Calculated properties

We ran r²SCAN+rVV10 with HSE06 band edges on rock-salt MgO(100) grown on SnSe(010) [Cmcm] and found that its valence band lineup (MgO measured from SnSe) is -1.77 eV and its conduction band lineup (MgO measured from SnSe) is 4.43 eV.
We ran r²SCAN+rVV10 with HSE06 band edges on cubic PbSe(100) grown on tetragonal Ba2HfS4(001) and found that its valence band lineup (PbSe measured from Ba2HfS4) is 1.23 eV and its conduction band lineup (PbSe measured from Ba2HfS4) is -0.0815 eV.
We ran r²SCAN+rVV10 on Pnma Ni3B(011) on Fm-3m NdN(100) (remark: this method failed a lab check: work of separation) and found that its ideal work of separation (W_sep) is 2.58 J/m^2.
When a cubic GeTe(100)/γ-AgI(100) junction is calculated with r²SCAN+rVV10, the ideal work of separation (W_sep) is 0.327 J/m^2, the shortest film–substrate distance is 2.83 angstrom and the interface dipole barrier is -0.702 eV.
When rhombohedral MoS2(0001) grown on orthorhombic SiSe2(100) is calculated with r²SCAN+rVV10 with HSE06 band edges, the valence band lineup (MoS2 measured from SiSe2) is 0.624 eV and the conduction band lineup (MoS2 measured from SiSe2) is -0.622 eV.
We ran r²SCAN+rVV10 with HSE06 band edges on fcc Pd(110) deposited on rhombohedral TiNb3O6(10-11) (remark: this method failed a lab check: a barrier's change between two metals on one substrate) and found that its electron barrier height is 0.948 eV and its hole barrier height is 0.400 eV.
When Fm-3m TiN(100) on Fm-3m ZrO2(110), fit 2 is calculated with r²SCAN+rVV10 (remark: this method failed a lab check: work of separation), the ideal work of separation (W_sep) is 1.53 J/m^2.
When a tetragonal Y2BiO2(101)/hexagonal Ni3N(11-21) junction, fit 4 is calculated with r²SCAN+rVV10, the ideal work of separation (W_sep) is 1.62 J/m^2, the shortest film–substrate distance is 2.02 angstrom and the ΔΦ (Y2BiO2 relative to Ni3N) is -1.23 eV.
We ran r²SCAN+rVV10 with HSE06 band edges on cubic BP(100) grown on hexagonal GdInO3(10-10) (remark: 4f levels left out) and found that its valence band lineup (BP measured from GdInO3) is 3.14 eV and its conduction band lineup (BP measured from GdInO3) is 1.55 eV.
We ran r²SCAN+rVV10 with HSE06 band edges on cubic ZnS(110) grown on orthorhombic Rb2Se3(010), fit 2 and found that its valence band lineup (ZnS measured from Rb2Se3) is -0.824 eV and its conduction band lineup (ZnS measured from Rb2Se3) is 1.04 eV.
We ran r²SCAN+rVV10 on a L12 NbIr3(100)/hexagonal MgTe(10-10) junction, fit 2 (remark: this method failed a lab check: work of separation) and found that its ideal work of separation (W_sep) is 2.11 J/m^2.
We ran r²SCAN on SnZn2Zr (P4/mmm) and found that its cell volume per atom is 18.1 Å³/atom.